First-principles data

r2SCAN + Boltzmann transport with a constant relaxation time gives Al$_{8}$CaCu$_{4}$ (space group I4/mmm, tetragonal) (r2SCAN structure) (remark: this method missed its lab check on Hall coefficients for a constant mean free path) a weak-field ordinary Hall coefficient at 295 K with the magnetic field along the a axis of 6.46 ×10⁻¹⁰ m³/C, a low-field ordinary Hall coefficient R$_{H}$ at 295 K for B ∥ c of 2.47 ×10⁻¹⁰ m³/C and an ordinary Hall coefficient R$_{0}$ in the weak-field limit at 295 K, averaged over directions (negative for electron-like carriers) of 5.13 ×10⁻¹⁰ m³/C.

HSE06-D3//r2SCAN+rVV10 gives RuCp2 adsorbed on β-Si3N4(0001) with 6.0 NH2 and 6.0 NH per nm² (coverage 0.67 per nm², intact) (remark: not checked against measurements) an adsorption energy (negative if bound) of -0.62 eV.

r2SCAN molecular dynamics gives one impact of a neutral 15 eV He atom on W(100) without adsorbates (incident along the normal, on a line that passes 1.18 Å from W at the top and 1.79 Å from W at the top, slab at 0 K) (remark: one trajectory, not a mean) a total kinetic energy of the atoms remaining at the end of the 114 fs trajectory of 0.59 eV, a rise in the system's potential energy when the run ends at 114 fs of 0.68 eV and an accumulated damping loss E$_{damp}$ to the surrounding solid at the last time step (t = 114 fs) of 0.05 eV.

PBEsol on HSE06 geometries gives Ti on In's site next to interstitial O in bixbyite In2O3 (space group Ia-3) (charge 0, spin 1/2, on the In site with 6 O at a mean 2.19 Å, about C1 symmetry, nucleus: O with 1 Ti at 1.95 Å, 1 O at 2.04 Å and 2 In at 2.12 to 2.23 Å, 2.04 Å from the atom with the most spin) (remark: this charge is never the stable one) a ¹⁷O Fermi contact term of -50.7 MHz, an anisotropic part b of the ¹⁷O hyperfine interaction (A∥ = a$_{iso}$ + 2b) of -68.6 MHz, a ¹⁷O C$_{Q}$ of -3.84 MHz and a site spin magnetisation (Voronoi-cell integration) of 0.438 electrons.

r2SCAN gives $\mathrm{H_{i}}$–$\mathrm{N_{i}}$ in GaN (charge +1, C1 symmetry, local vibrational mode: the 4th highest of 7, a bend or wag of H across its bond to N) a harm. freq. of 1119 cm^-1, a harmonic vibrational frequency of the deuterated defect (H → D) of 818 cm^-1 and a harmonic LVM frequency (defect nitrogen as ¹⁵N instead of ¹⁴N) of 1118 cm^-1.

LAK on r2SCAN geometries predicts that a Zn atom (neighbours O at 1.95, 1.96 and 2.15 Å; H at 1.64 Å; nearest metal Ga at 2.81 Å; 1.64 Å from the defect) at an O vacancy holding one H (charge -1; as H on metal; the missing O was bonded to 2 Ga and 2 Zn; nearest metals Ga at 1.5 Å, Ga at 1.6 Å, Zn at 1.9 Å, Zn at 2.4 Å and Zn at 2.9 Å) in amorphous ternary oxide containing gallium and zinc in a mole ratio of 1 to 1 (remark: such values missed their lab check; a learned potential made the glass; metals trap two of the electrons, and in HSE06 such forms are almost never as stable as charge +1) has a nuclear quadrupole coupling constant C_Q of ⁶⁷Zn of 22.1 MHz and an asymmetry η$_{Q}$ of the quadrupole coupling tensor of 0.12.

r2SCAN gives polar orthorhombic (Pca21) ZrO2 with Cd on 9.38% of the cation sites and compensating vacancies on 4.69% of the O sites (stress-free, one quasi-random Zr29Cd3O61 cell) (remark: not checked against measurements; the polar phase is strongly distorted) an a lattice parameter of 5.259 angstrom, a unit-cell edge b of 5.097 angstrom and a unit-cell parameter c of 5.151 angstrom.

HSE06 gives Se on Ge's site in free-standing monolayer GeSe (puckered) (remark: such values missed their lab check) a (+2/+1) thermodynamic transition level above the valence band edge of -0.25 eV, a (+2/+1) thermodynamic transition level below the conduction band edge of 2.15 eV and a (+2/+1) transition level referenced to vacuum of -5.36 eV.